DFT results

compound, symmetry, system, method, remark, result
NbV2O7, Pa-3, "(111) surface, ending in 3 O over 3 O and 3 V", DFT (r2SCAN), -, vacuum work function 6.07 eV
bismuth indium telluride Bi2In2Te5, P-3m1, "(10-10) facet, terminated by BiTe2 over In2Te", r²SCAN+rVV10, -, surface formation energy 0.41 J/m²
calcium copper arsenide CaCuAs, P6_3/mmc, interstitial H atom (H(i)), DD-RSH-CAM, -, (0/-) acceptor level above the valence band 0.00 eV; (0/-) acceptor level below the conduction band 0.62 eV
ZnO, -, "Li migration by the vacancy mechanism, wurtzite, on Zn's site, paired with a vacancy of Zn, charge -3", hybrid DFT (HSE06), "The guest and the vacancy have formal charges of one sign, so they may repel, and be kept together only by the definition; this method missed its lab check", migration barrier in the (0 0 1) plane 1.10 eV